[PBEsol on rescaled r²SCAN geometries] TaN in P-6m2, No. 187, cleavage along a (10-10) plane doped with S at N sites, WC-type, S at 2.95 atoms/nm² (1 per 4 primitive cells of the plane), neutral cell, cleavage between planes 1.70 Å apart, N outermost on one fracture face and Ta on the other (remark: not checked against measurements; may be of another magnetic state; the clean faces are a reconstruction, which may need heat to form): change in the relaxed work of separation per S atom (its segregation energy from the crystal to the new surface, negative if it embrittles) = -3.27 eV, relative change in the relaxed work of separation (from the pure crystal's) = -37.2 %, relaxed work of separation (both faces together) = 2.64 J/m²